Calculated properties

Task: estimate the r2SCAN meta-GGA result for V5Mo4Au (P4/mmm).
Answer: real part of the dielectric constant at a wavelength of 633 nm -3.0 and dielectric loss factor ε″ at 633 nm wavelength 28